{"formula": "CaO2", "sg": "C2/c", "case": "C substitutional on O (C_O)", "xc": "DD-RSH-CAM", "(+2/0) thermodynamic transition level above the valence band edge [eV]": 3.28, "(+2/0) thermodynamic transition level below the conduction band edge [eV]": 4.47}
{"formula": "Mg3NiO4", "sg": "Pm-3m", "xc": "r2SCAN+U", "average volume per atom [Å3/atom]": 9.3}
{"formula": "Ba6Fe25S27", "sg": "P-4m2", "xc": "r2SCAN meta-GGA", "ΔEf [eV per atom]": -0.91}
{"formula": "orthorhombic Ca2Si", "case": "Li interstitial (Li_i)", "xc": "r2SCAN with HSE06 band edges", "(+1/0) thermodynamic transition level above the valence band edge [eV]": 0.70, "(+1/0) thermodynamic transition level below the conduction band edge [eV]": 0.01}